Calculated properties

1. orthorhombic SrCeO3, hole-type charge carriers: HSE06 + spin-orbit coupling highest power factor over relaxation time (300 K) 14 ×10¹⁰ W/(m K² s), highest power factor over relaxation time (600 K) 25 ×10¹⁰ W/(m K² s), highest power factor over relaxation time (900 K) 28 ×10¹⁰ W/(m K² s)
2. NdZnPO (R-3m, #166), hole-type charge carriers: HSE highest power factor over relaxation time (300 K) 11 ×10¹⁰ W/(m K² s), highest power factor over relaxation time (600 K) 22 ×10¹⁰ W/(m K² s), highest power factor over relaxation time (900 K) 31 ×10¹⁰ W/(m K² s)
3. K2GeAs2 (Ibam), holes: r2SCAN + spin-orbit coupling (remark: The undoped crystal's own electrons and holes change the coefficient by 10 μV/K or more up to 10¹⁸ per cm³ at 900 K, and the second set's often at heavier doping and lower temperature too. Those values hang on the gap, and on giving electrons and holes the same relaxation time. r2SCAN usually makes a gap too narrow. HSE06 gives these bands a gap of 1.58 eV) highest power factor over relaxation time (300 K) 8.7 ×10¹⁰ W/(m K² s), highest power factor over relaxation time (600 K) 19 ×10¹⁰ W/(m K² s), highest power factor over relaxation time (900 K) 25 ×10¹⁰ W/(m K² s)
4. TlPt2Se3 (thallium platinum selenide) (P-3m1, #164), hole-type charge carriers: r2SCAN + spin-orbit coupling (remark: The undoped crystal's own electrons and holes change the coefficient by 10 μV/K or more up to 10¹⁸ per cm³ at 600 K and up to 10¹⁹ at 900 K, and the second set's often at heavier doping and lower temperature too. Those values hang on the gap, and on giving electrons and holes the same relaxation time. r2SCAN usually makes a gap too narrow. HSE06 gives these bands a gap of 0.92 eV) highest power factor over relaxation time (300 K) 17 ×10¹⁰ W/(m K² s), highest power factor over relaxation time (600 K) 43 ×10¹⁰ W/(m K² s), highest power factor over relaxation time (900 K) 54 ×10¹⁰ W/(m K² s)
5. SrCa2F6 (strontium calcium fluoride) (I4/mmm, #139), hole-type charge carriers: r2SCAN + spin-orbit coupling highest power factor over relaxation time (300 K) 34 ×10¹⁰ W/(m K² s), highest power factor over relaxation time (600 K) 50 ×10¹⁰ W/(m K² s), highest power factor over relaxation time (900 K) 54 ×10¹⁰ W/(m K² s)
6. ScSe2 (scandium selenide) (C2/m, #12), hole-type charge carriers: HSE06 + spin-orbit coupling highest power factor over relaxation time (300 K) 4.8 ×10¹⁰ W/(m K² s), highest power factor over relaxation time (600 K) 17 ×10¹⁰ W/(m K² s), highest power factor over relaxation time (900 K) 35 ×10¹⁰ W/(m K² s)
7. Zn4OS3 (P-43m, #215), electron transport: r2SCAN + spin-orbit coupling highest power factor over relaxation time (300 K) 1.8 ×10¹⁰ W/(m K² s), highest power factor over relaxation time (600 K) 5.3 ×10¹⁰ W/(m K² s), highest power factor over relaxation time (900 K) 12 ×10¹⁰ W/(m K² s)
8. TlBiTe2 (R-3m), electrons: r2SCAN + spin-orbit coupling (remark: The undoped crystal's own electrons and holes change the coefficient by 10 μV/K or more up to 10¹⁹ per cm³ at 300 K, up to 10¹⁹ at 600 K and up to 10²⁰ at 900 K, and the second set's often at heavier doping and lower temperature too. Those values hang on the gap, and on giving electrons and holes the same relaxation time. r2SCAN usually makes a gap too narrow. HSE06 gives these bands a gap of 0.05 eV) highest power factor over relaxation time (with a coefficient of at least 100 microvolt per K, 300 K) 8.0 ×10¹⁰ W/(m K² s), highest power factor over relaxation time (with a coefficient of at least 100 microvolt per K, 900 K) 59 ×10¹⁰ W/(m K² s)